RbSnIO6 [P6_322, hexagonal] by DFT-r2SCAN (remark: signs depend on the cell's orientation) → ions' part of the Pockels coefficient (r41) 0.07 pm/V
MgCd2Te3 [Cc] by r²SCAN and r²SCAN+rVV10 (remark: signs depend on the cell's orientation) → ions' part of the Pockels coefficient (r33) 0.86 pm/V, ions' part of the Pockels coefficient (r21) 0.59 pm/V, ions' part of the Pockels coefficient (r62) 0.52 pm/V, ions' part of the Pockels coefficient (r11) -0.46 pm/V, ions' part of the Pockels coefficient (r23) -0.39 pm/V, ions' part of the Pockels coefficient (r42) -0.35 pm/V
BaNiTeO6 [P312] by r²SCAN and r²SCAN+U (remark: signs depend on the cell's orientation) → ions' part of the Pockels coefficient (r41) -0.77 pm/V, ions' part of the Pockels coefficient (r22) 1.02 pm/V
potassium nickel(IV) periodate (KNiIO6) [P312, trigonal] by DFT-r2SCAN (remark: signs depend on the cell's orientation) → ions' part of the Pockels coefficient (r22) 0.96 pm/V, ions' part of the Pockels coefficient (r41) -0.11 pm/V
Cu3VSe2S2 [Cmm2] by DFT-r2SCAN (remark: signs depend on the cell's orientation) → ions' part of the Pockels coefficient (r33) -0.05 pm/V, ions' part of the Pockels coefficient (r23) -0.09 pm/V, ions' part of the Pockels coefficient (r51) 0.14 pm/V, ions' part of the Pockels coefficient (r42) -0.23 pm/V, ions' part of the Pockels coefficient (r13) 0.40 pm/V
MgZn3S4 [I-42m, tetragonal] by DFT-r2SCAN (remark: signs depend on the cell's orientation) → ions' part of the Pockels coefficient (r63) 0.27 pm/V, ions' part of the Pockels coefficient (r41) 0.23 pm/V
Ba2GeTe2F2 [P-4m2, tetragonal] by r²SCAN and r²SCAN+rVV10 (remark: signs depend on the cell's orientation) → ions' part of the Pockels coefficient (r13) -6.55 pm/V, ions' part of the Pockels coefficient (r51) 0.00 pm/V
Cu2AlBS4 [I-4, tetragonal] by DFT-r2SCAN (remark: signs depend on the cell's orientation) → ions' part of the Pockels coefficient (r51) -0.01 pm/V, ions' part of the Pockels coefficient (r13) -0.03 pm/V, ions' part of the Pockels coefficient (r63) -0.01 pm/V, ions' part of the Pockels coefficient (r41) -0.46 pm/V